Formula, Symmetry, Case, Functional, Result
Ni6Ru3WMo2, "C2/m, No. 12", -1.2% biaxial strain parallel to (001), HISS, computed E_gap 0.00 eV
PtV2, "Fmmm, No. 69", -, GGA-PBEsol, "near-Fermi-level density of states (DOS, window half-width ≈ 0.2 eV) 1.191 states/eV per atom; average electron speed at the Fermi level 2.799 10⁵ m/s; Drude plasma energy ħω_p averaged over directions 4.955 eV; ρ × λ (directional average) 6.917 10⁻¹⁶ Ω m²"